Computed values

According to DFT-PBEsol, the (100) surface plane of WTiO<sub>4</sub> (Imm2) (8.0 Å thick) has a mean distance to the nearest neighbour of 1.822 Å, a distance between the film's outermost nuclei of 6.894 Å and a shortest distance between two atoms of 1.757 Å. According to WC, gallium incorporated on the silicon sublattice in sinoite (disilicon dinitride oxide) (sublattice concentration 1/12) (remark: doubtful: it includes the strain energy of another functional's geometry) has a substitution energy of 4.09 eV.